Simulation summary

[DFT-HSE06] N dangling bond (backed by three Ga) with S in place of the N near the interface of Al2SiO5 on GaN(0001), 1.2 Å into the GaN from its (000-1) nitrogen-face interface with Al2SiO5 (interface 2) (remark: one site in one model; this method missed its lab check): isotropic N-14 hyperfine coupling constant of the atom with the largest spin density, charge state +1 = 35.7 MHz
[DFT-HSE06] O vacancy decorated with NH near the interface of amorphous HfO2 on amorphous In2O3, depth in a-HfO2 = 5.4 Å, relative to interface 1 (remark: one site in one model; the passivant doesn't stay bonded at the defect; this method missed its lab check): isotropic N-14 hyperfine coupling constant of the atom with the largest spin density, charge state +3 = 28.5 MHz
[DFT-HSE06] an O vacancy with added N near the interface of amorphous Al2O3 on amorphous InGa3Zn2O8, 2.6 Å into the amorphous InGa3Zn2O8 from interface 1 (remark: one site in one model; this method missed its lab check): isotropic N-14 hyperfine coupling constant of the atom with the largest spin density, charge state +2 = 40.0 MHz
[DFT-HSE06] O vacancy with 2 N in place of 2 O beside it near the interface of amorphous Al2O3 on amorphous InGaZnO4, depth in a-InGaZnO4 = 2.4 Å, relative to interface 1 (remark: one site in one model; the defect moves or rebonds away from this site; this method missed its lab check): isotropic N-14 hyperfine coupling constant of the atom with the largest spin density, charge state +3 = 27.3 MHz
[DFT-HSE06] N on O's site with added H near the interface of amorphous Al2O3 on amorphous InGaZn4O7, 6.4 Å into the amorphous InGaZn4O7 from interface 1 (remark: one site in one model; its depth differs with its charge; this method missed its lab check): isotropic N-14 hyperfine coupling constant of the atom with the largest spin density, charge state +3 = 38.5 MHz
[DFT-HSE06] N DB with two Si back bonds and one Ga back bond near the Si3N4/GaN interfaces on the polar faces, Si3N4/GaN interface #1 (Ga-polar, (0001)), 1.1 Å on the amorphous Si3N4 side (remark: one site in one model; this method missed its lab check): isotropic N-14 hyperfine coupling constant of the atom with the largest spin density, charge state 0 = 38.7 MHz
[DFT-HSE06] V_O + N near the interface of a-HfO2 on a-InGaZn4O7, depth in a-InGaZn4O7 = 0.9 Å, relative to interface 2 (remark: one site in one model; this method missed its lab check): isotropic N-14 hyperfine coupling constant of the atom with the largest spin density, charge state +4 = 36.5 MHz
[DFT-HSE06] an O vacancy with added N near the interface of amorphous SiO2 on amorphous InGaZnO4, 0.7 Å into the amorphous InGaZnO4 from interface 2 (remark: one site in one model; this method missed its lab check): isotropic N-14 hyperfine coupling constant of the atom with the largest spin density, charge state 0 = 28.9 MHz
[DFT-HSE06] an O vacancy with added N near the interface of amorphous HfO2 on amorphous InGa3Zn2O8, 2.5 Å into the amorphous InGa3Zn2O8 from interface 1 (remark: one site in one model; its depth differs with its charge; this method missed its lab check): isotropic N-14 hyperfine coupling constant of the atom with the largest spin density, charge state +4 = 42.9 MHz
[DFT-HSE06] Ga vacancy near the interface of Al2O3 on GaN(0001), 0.8 Å into GaN from interface 1, Ga-face GaN (0001) / Al2O3, mixed 3 N, 1 O coordination (remark: one site in one model; this method missed its lab check): isotropic N-14 hyperfine coupling constant of the atom with the largest spin density, charge state -1 = 17.9 MHz
[DFT-HSE06] an N dangling bond (backed by three Ga) near the interface of Si3N4 on the polar faces of Al0.25Ga0.75N, 1.0 Å into the Al0.25Ga0.75N from interface 2, the N face, (000-1), of Al0.25Ga0.75N against Si3N4 (remark: one site in one model; this method missed its lab check): isotropic N-14 hyperfine coupling constant of the atom with the largest spin density, charge state 0 = 39.4 MHz
[DFT-HSE06] an O vacancy with 2 N in place of 2 O beside it near the interface of amorphous Al2O3 on amorphous In3GaZn2O8, 0.4 Å into the amorphous In3GaZn2O8 from interface 1 (remark: one site in one model; this method missed its lab check): isotropic N-14 hyperfine coupling constant of the atom with the largest spin density, charge state +4 = 25.3 MHz